First-principles data

mercury(II) chromate (HgCrO4) (Pmn21, orthorhombic) | r2SCAN+U | crystal density: 5.97 g cm⁻³ | decomposition energy (negative if stable): 12 meV atom⁻¹; vs experiment: HgCrO4 (monoclinic): density 6.06 g/cm³ (298 K)
TaMoN2 (P-6m2) | DFT-r2SCAN | crystal density: 12.11 g cm⁻³ | decomposition energy (negative if stable): 116 meV atom⁻¹ | cohesive energy per atom: 6.63 eV atom⁻¹ | density of states at the Fermi level: 0.44 per eV per atom
B33 NiZr | DFT-r2SCAN | crystal density: 7.53 g cm⁻³ | decomposition energy (negative if stable): -69 meV atom⁻¹ | cohesive energy per atom: 5.61 eV atom⁻¹ | density of states at the Fermi level: 0.49 per eV per atom; vs experiment: cohesive energy 5.88 eV per atom (B33 (CrB type))
AgCu2Hf3 (Fd-3m, cubic) | DFT-r2SCAN | crystal density: 12.10 g cm⁻³ | decomposition energy (negative if stable): 146 meV atom⁻¹ | cohesive energy per atom: 4.97 eV atom⁻¹ | density of states at the Fermi level: 0.98 per eV per atom
TaSiS (P4/nmm) | DFT-r2SCAN | crystal density: 7.65 g cm⁻³ | decomposition energy (negative if stable): 152 meV atom⁻¹ | cohesive energy per atom: 5.89 eV atom⁻¹ | density of states at the Fermi level: 0.37 per eV per atom
PbHg2Hf3Sc3B8N (P3m1, trigonal), no spin | DFT-r2SCAN | crystal density: 9.71 g cm⁻³ | cohesive energy per atom: 5.87 eV atom⁻¹ | density of states at the Fermi level: 0.186 per eV per atom
Al2Y2SrO7 (I4/mmm, tetragonal) | r2SCAN+rVV10 | crystal density: 5.42 g cm⁻³ | decomposition energy (negative if stable): -15 meV atom⁻¹ | cohesive energy per atom: 6.78 eV atom⁻¹
ZnCd6Sb2Te4 (C2, monoclinic) | r2SCAN+rVV10 | crystal density: 5.90 g cm⁻³ | decomposition energy (negative if stable): 25 meV atom⁻¹ | cohesive energy per atom: 2.26 eV atom⁻¹